First-principles data

Gd3YO6 (space group Ia-3), ion: Cu, by: interstitial, directions: 1 / r2SCAN (on a learned potential's structures, which DFT didn't relax again where its forces were small, with any size correction from that potential's own relaxations) / copper interstitial migration energy along the most favorable pathway: 0.986 eV
Sn₂Yb₂O₇ pyrochlore / r2SCAN (on a learned potential's structures, which DFT didn't relax again where its forces were small, with any size correction from that potential's own relaxations) / copper interstitial migration energy along the most favorable pathway: 1.934 eV
tetragonal Sn₂TiO₆ (space group No. 136) / r2SCAN (on a learned potential's structures, which DFT didn't relax again where its forces were small, with any size correction from that potential's own relaxations) / copper interstitial migration energy along the most favorable pathway: 0.622 eV
Ti8O13 (space group P-1), ion: Cu, by: interstitial, directions: 1 / r2SCAN (on a learned potential's structures, which DFT didn't relax again where its forces were small, with any size correction from that potential's own relaxations) / copper interstitial migration energy along the most favorable pathway: 0.677 eV
melilite-type MnBa₂Ge₂O₇ / r2SCAN+U (on a learned potential's structures, which DFT didn't relax again where its forces were small, with any size correction from that potential's own relaxations) (remark: here with no correction for the supercell's size) / copper interstitial migration energy along the most favorable pathway: 0.851 eV
double perovskite YBa₂SbO₆ (space group No. 225) / r2SCAN (on a learned potential's structures, which DFT didn't relax again where its forces were small, with any size correction from that potential's own relaxations) / copper interstitial migration energy along the most favorable pathway: 1.269 eV
triclinic V₂Ca₂O₇ (space group No. 2) / r2SCAN (on a learned potential's structures, which DFT didn't relax again where its forces were small, with any size correction from that potential's own relaxations) / copper interstitial migration energy along the most favorable pathway: 0.897 eV
orthorhombic ScLi₅O₄ (space group No. 61), ion: Cu, by: interstitial, directions: 1 / r2SCAN (on a learned potential's structures, which DFT didn't relax again where its forces were small, with any size correction from that potential's own relaxations) / copper interstitial migration energy along the most favorable pathway: 0.779 eV
monoclinic NbTiYO₆ (space group No. 14), ion: Cu, by: interstitial, directions: 1 / r2SCAN (on a learned potential's structures, which DFT didn't relax again where its forces were small, with any size correction from that potential's own relaxations) / copper interstitial migration energy along the most favorable pathway: 0.73 eV
keatite (SiO₂) (space group No. 96) / r2SCAN (on a learned potential's structures, which DFT didn't relax again where its forces were small, with any size correction from that potential's own relaxations) / copper interstitial migration energy along the most favorable pathway: 0.244 eV
orthorhombic ZnMg₂O₃ (space group No. 71), ion: Cu, by: interstitial, directions: 1 / r2SCAN (on a learned potential's structures, which DFT didn't relax again where its forces were small, with any size correction from that potential's own relaxations) / copper interstitial migration energy along the most favorable pathway: 1.09 eV
low-temperature V₃O₅ / r2SCAN+U (on a learned potential's structures, which DFT didn't relax again where its forces were small, with any size correction from that potential's own relaxations) / copper interstitial migration energy along the most favorable pathway: 0.748 eV
rhombohedral Ti₂MgCaO₆ (space group No. 146) / r2SCAN+U (on a learned potential's structures, which DFT didn't relax again where its forces were small, with any size correction from that potential's own relaxations) / copper interstitial migration energy along the most favorable pathway: 1.419 eV
ZnAl2GeN4 (space group Pmn21), ion: Cu, by: interstitial, directions: 1 / r2SCAN (on a learned potential's structures, which DFT didn't relax again where its forces were small, with any size correction from that potential's own relaxations) / copper interstitial migration energy along the most favorable pathway: 0.557 eV
orthorhombic RhYO₃ (space group No. 62) / r2SCAN (on a learned potential's structures, which DFT didn't relax again where its forces were small, with any size correction from that potential's own relaxations) / copper interstitial migration energy along the most favorable pathway: 0.633 eV
cubic AlFeCa₃Si₃O₁₂ (space group No. 206) / r2SCAN+U (on a learned potential's structures, which DFT didn't relax again where its forces were small, with any size correction from that potential's own relaxations) / copper interstitial migration energy along the most favorable pathway: 0.273 eV